With r²SCAN+rVV10, we obtain for SiH2I2 on Ge(100)-(2×1) bearing an OH–H pair on every dimer in the same-side (non-alternating) arrangement along the row (associative (non-dissociative) adsorption at 0.78 nm⁻²) (remark: at best metastable, as a reacted form is lower in r2SCAN+rVV10) a minimum Si-O distance between adsorbate Si and surface O of 1.93 Å, a d_min(H···I) for O-H···I hydrogen bonds donated by the surface of 2.67 Å, a maximum change in I–Si bond length upon adsorption of 0.175 Å and a maximum change in Si–H bond length upon adsorption of 0.007 Å.